DFT results

At the DFT-r2SCAN level, cubic LaYPtAg [F-43m, no. 216] shows a 5d orbital population per La atom (occupied states) of 2.4, a La 5d-band center vs. EF (occupied states) of -2.39 eV, a 4f orbital population per La atom (occupied states) of 0.2, a La 4f-band center vs. EF (occupied states) of -2.26 eV, a 4d orbital population per Y atom (occupied states) of 1.9 and an Y 4d-band center vs. EF (occupied states) of -2.37 eV.

According to r2SCAN+rVV10, monoclinic MnGeS3 [P21/c, no. 14] has a 3d orbital population per Mn atom (occupied states) of 5.3, a manganese 3d band centre (filled states only, valence band top at zero) of -2.80 eV, a 4s orbital population per Ge atom (occupied states) of 1.2, a germanium 4s band centre (filled states only, valence band top at zero) of -10.71 eV, a 4p orbital population per Ge atom (occupied states) of 2.2 and a 3p orbital population per S atom (occupied states) of 4.7.

According to r2SCAN+rVV10, C16H10Cl2N2O4 [P21/c] has a 2p orbital population per C atom (occupied states) of 2.4, a carbon 2p band centre (filled states only, valence band top at zero) of -5.92 eV, a 1s orbital population per H atom (occupied states) of 0.6, a hydrogen 1s band centre (filled states only, valence band top at zero) of -7.27 eV, a 2p orbital population per O atom (occupied states) of 4.6 and an oxygen 2p band centre (filled states only, valence band top at zero) of -3.73 eV.

At the DFT-r2SCAN level, La5Cu6O4S7 [Imma] shows a 2p orbital population per O atom (occupied states) of 4.7, an O 2p-band center vs. EF (occupied states) of -3.49 eV, a 3p orbital population per S atom (occupied states) of 4.8 and a S 3p-band center vs. EF (occupied states) of -3.59 eV.